First-principles data

Q: What does HSE06 hybrid DFT give for HfO7Si2Ta in C2?
A: The N(E) within ~0.4 eV of E_F is 0.241 states/eV per atom.

Task: estimate the r2SCAN meta-GGA result for ordered NbGe0.5Sn0.5 in R-3m (on the lattice of Pb2GeSn).
Answer: N(E) within ~0.2 eV of E_F 1.205 states/eV per atom

Task: estimate the HSE06 hybrid DFT result for As2Mo in C2/m.
Answer: N(E) within ~0.2 eV of E_F 0.209 states/eV per atom

Q: What does r2SCAN meta-GGA give for ordered KMg0.5Zn0.5AuSe2 in C222?
A: The average high-frequency dielectric constant is 5.111 and the orientationally averaged refractive index in the long-wavelength limit is 2.261.

Task: estimate the HSE06+BSE result for AuCsF6Zr in C2 (on the lattice of CsInZrF6).
Answer: electron–hole binding energy of the lowest direct excitonic state 3.391 eV

Task: estimate the r2SCAN meta-GGA result for As2Ba in P21/m.
Answer: N(E) within ~0.2 eV of E_F 0.187 states/eV per atom

Q: What does DFT (PBEsol) give for Cu2Ti5W in I4/mmm?
A: The N(E) within ~0.2 eV of E_F is 1.312 states/eV per atom.

Task: estimate the DFT (PBEsol) result for CuNb2Ru in P4/mmm.
Answer: second-order elastic constant C13 187.8 GPa, second-order elastic constant C33 310.0 GPa, second-order elastic constant C44 113.7 GPa, VRH Poisson's ratio 0.351, longitudinal wave velocity of the polycrystalline aggregate 5.665 km s⁻¹ and aggregate shear-wave velocity V_S 2.711 km s⁻¹

Task: estimate the AM05 result for Al4Co5Si in P4/mmm.
Answer: mean atomic volume 11.1 Å3/atom

Task: estimate the DFT (PBEsol) result for AlCNSi in P3m1 (-1.2% biaxial strain in the (0001) plane).
Answer: lowest zone-centre optic mode frequency (negative when imaginary) 239.7 cm⁻¹, average high-frequency dielectric constant 5.809, orientationally averaged refractive index in the long-wavelength limit 2.410 and birefringence (n_e − n_o) 0.019

Task: estimate the r2SCAN meta-GGA result for Li2PbS3 in Imm2.
Answer: direction-averaged lattice contribution to the thermal conductivity at room temperature 6.976 W/(m K) and orientation-averaged phonon thermal conductivity at room temperature for isotopically pure material 7.070 W/(m K)

Task: estimate the DFT (PBEsol) result for AgPd5 in P4/mmm.
Answer: intrinsic resistivity at 300 K 12.2 μΩ-cm